r2SCAN+D3(BJ)+SOC run on NbSn3S2Se6 (space group P3m1) finished: calculated band gap = 0.0 eV
PBEsol+DMFT run on Ta2MnRu (space group Fm-3m) finished: calculated band gap = 0.0 eV
HSE06 run on Ba2Sr2P2O (space group I4/mmm) finished: calculated band gap = 1.2 eV
HSE06 run on Ba2Ga2TaNbO10 (space group P-1), +2.4% biaxial strain in the (001) plane finished: calculated band gap = 4.6 eV
HISS run on Hf2NbSb (space group P4/mmm) finished: calculated band gap = 0.0 eV
HSE06 run on WGeSi (space group C2/m, No. 12) finished: calculated band gap = 0.0 eV
TASK run on BaBi2Al2O7 (space group R32), -0.75% biaxial strain in the (0001) plane finished: calculated band gap = 5.0 eV
HSE06 run on In2Al2AsBi3 (space group R3m, No. 160), lattice parameters set to In2Al2AsSb3 values finished: calculated band gap = 0.0 eV